Simulation summary

## (10-3) ZrTe2Se surface [P2_1/m, no. 11]
r2SCAN+D4 results
work function: 4.73 eV

## Ta2Nb6B [Cmcm], (101) surface
r2SCAN results
work function: 4.56 eV

## (100) YReB2 surface [Pnma, no. 62]
r2SCAN results
work function: 2.68 eV

## Hf3NiGe3 [C2/m], (001) surface, no spin
r2SCAN results
work function: 3.99 eV

## (0001) NaSc3S4 surface [R-3m, no. 166]
r2SCAN+rVV10 results
work function: 1.91 eV

## (110) Ta3Re surface [P4/mmm, no. 123]
r2SCAN results
work function: 4.72 eV

## (120) CaW4C4 surface [I4/m, no. 87]
PBEsol results
work function: 3.63 eV

## (105) NiAl9 surface [P4/mmm, no. 123], no spin
r2SCAN results
work function: 4.21 eV